antipolar Pbca phase of ZrO2 with Ba and Ta substituted on 3.12% and 6.25% of the cation sites, respectively, zero stress, one Zr29Ta2BaO64 special quasirandom structure (SQS) by r2SCAN+rVV10 -> effective coordination number of tantalum 6.7, average length of bonds to Ta 2.050 Å, effective coordination number of zirconium 6.8, average length of bonds to Zr 2.150 Å, effective coordination number of barium 7.1, average length of bonds to Ba 2.504 Å
antipolar orthorhombic (Pbca) Hf0.5Zr0.5O2 with Y on 6.25% of the cation sites and Ta on 6.25% of the cation sites, clamped to the polar phase's (001) plane at -2% biaxial strain, in its own lowest orientation, one quasi-random Hf14Zr14Y2Ta2O64 cell by r2SCAN+rVV10 -> effective coordination number of tantalum 6.7, average length of bonds to Ta 2.052 Å, effective coordination number of oxygen 3.4, average length of bonds to O 2.137 Å